Simulation summary

According to vdW-DF-cx, NaAgB2C2 (P-3m1) has an electronic DOS in a window of about ±0.2 eV centered on the Fermi energy of 0.104 states/eV per atom.
According to PBE, fluorite-type CoSi2 has an electronic DOS in a window of about ±0.2 eV centered on the Fermi energy of 0.339 states/eV per atom and a ⟨vF⟩ of 7.533 10⁵ m/s.
At the LDA level, HfTaNb2N4 (P2/m) (at 10 GPa) shows an electronic DOS in a window of about ±0.2 eV centered on the Fermi energy of 0.362 states/eV per atom.
At the PBE level, Hf2Zr2Si3Ge (#6) (-1.2% biaxial strain in the (001) plane) shows an electronic DOS in a window of about ±0.2 eV centered on the Fermi energy of 0.266 states/eV per atom.